{"formula": "monoclinic Sn3S4Se2", "sg": "C2/m", "case": "two-dimensional crystal, 1 layer thick", "xc": "HSE06@PBE", "calculated Eg [eV]": 1.75}
{"formula": "trigonal hafnium vanadium carbide (Hf2VC3)", "sg": "P-3m1", "case": "(10-10)-oriented surface, thickness t = 5.5 Å", "xc": "HSE", "E_vac − EF [eV]": 3.34}
{"formula": "tetragonal RhCo2Al3 intermetallic", "sg": "P4/mmm", "case": "(110)-oriented surface, thickness t = 8.2 Å", "xc": "BEEF-vdW", "density of electronic states g(E) within roughly 0.2 eV on either side of the Fermi level [states/eV per atom]": 0.571, "spin polarization around the Fermi energy [%]": -15.37, "largest on-site spin moment [Bohr magnetons]": 0.307}
{"formula": "orthorhombic MgScGa intermetallic", "sg": "Pnma", "case": "(010)-oriented surface, thickness t = 8.7 Å", "xc": "GGA-PBEsol", "calculated Eg [eV]": 0.00}
{"formula": "tetragonal Zr3NbPd2 intermetallic", "sg": "P4/mmm", "xc": "r²SCAN", "V/N [Å³/atom]": 19.1}
{"formula": "cubic manganese rhodium antimonide (MnRhSb)", "sg": "F-43m", "case": "substitutional indium impurity at the antimony site, 1 in every 8 substituted", "xc": "PET-OMat-S (machine-learned potential)", "energy of substitution [eV]": 0.81}
{"formula": "cubic VWMoMn intermetallic", "sg": "F-43m", "case": "substitutional niobium impurity at the vanadium site, 1 in every 8 substituted", "xc": "r²SCAN", "calculated occupied-unoccupied gap [eV]": 0.000}
{"formula": "monoclinic W3Mo2S7Se3", "sg": "Cm", "case": "substitutional phosphorus impurity at the sulfur site (site 5 of 7), 1 in every 14 substituted", "xc": "r²SCAN+D3(BJ)", "energy of substitution [eV]": 1.90}
{"formula": "PbBiO2Cl", "sg": "Cmcm", "case": "(110) surface, 15.3 Å film", "xc": "HSE", "surface energy σ [J m⁻²]": 0.33}
{"formula": "beta-Ba2TiO4", "case": "substitutional gadolinium impurity at the titanium site, 1 in every 4 substituted", "xc": "GGA-PBEsol", "energy of substitution [eV]": 3.45}
{"formula": "triclinic Ag7HgAl4 intermetallic", "sg": "P1", "case": "near pair", "xc": "OFR2", "remark": "doubtful: it includes the strain energy of another functional's geometry", "pair interaction energy E_int (negative values indicate attraction) [eV]": 0.123}
{"formula": "orthorhombic Fe4PtPd3 intermetallic", "sg": "Cmmm", "case": "neutral palladium-on-iron antisite, 32-atom supercell, elemental reference states", "xc": "r²SCAN+rVV10", "remark": "doubtful: it includes the strain energy of another functional's geometry", "defect formation energy [eV]": -0.02}
{"formula": "Ba3ZrTi2O9", "sg": "P-3m1", "case": "neutral Zr-on-Ba antisite (site 2 of 2), 30-atom cell", "xc": "r²SCAN+rVV10", "remark": "doubtful: the moment doesn't fit the electron count, so bands are partly filled on this k-mesh", "calculated width of the largest electronic gap close to EF [eV]": 2.108, "calculated occupied-unoccupied gap [eV]": 0.000}
{"formula": "tetragonal calcium copper nickel arsenide (Ca2Cu3NiAs4)", "sg": "P-4m2", "xc": "r²SCAN", "cell parameter a [Å]": 4.167, "c-axis lattice parameter [Å]": 9.965, "density [g cm⁻³]": 6.039, "average nearest-neighbour interatomic distance [Å]": 2.564, "average distance between Cu and its 4 nearest neighbours [Å]": 2.447}
{"formula": "rhombohedral Hg3ZnSe2Te2", "sg": "R3m", "case": "(11-20)-oriented surface, thickness t = 11.0 Å", "xc": "HSE", "calculated Eg [eV]": 1.20}
{"formula": "orthorhombic ordered Ba1.5Sr1.5Mg", "sg": "Immm", "case": "(100)-oriented surface, thickness t = 8.9 Å", "xc": "r²SCAN", "E_vac − EF [eV]": 2.50}